wurtzite AlAs was studied in PBE+D4, where its C33 equals 151.8 GPa, its C44 equals 31.39 GPa, its Poisson's ratio from the Hill-averaged bulk and shear moduli equals 0.276, its empirical Vickers hardness estimate equals 5.870 GPa, its longitudinal sound velocity v_l (polycrystalline) equals 5.810 km s⁻¹ and its v_t (polycrystal) equals 3.234 km s⁻¹. Experimentally, AlAs (F-43m) has a Poisson's ratio of 0.27 and a longitudinal speed of sound of 5.7 km/s (approximate, derived from GaAs/AlAs superlattice line frequencies with elastic model, along growth axis, Raman folded acoustic phonons). Experimentally, AlAs (sphalerite, F-43m) has a microindentation hardness of 5 GPa (50 g load).
Within PET-MAD-S 1.6 (machine-learned potential), AgAl (Cmmm, orthorhombic) is found to have an E_f of 0.02 eV per atom.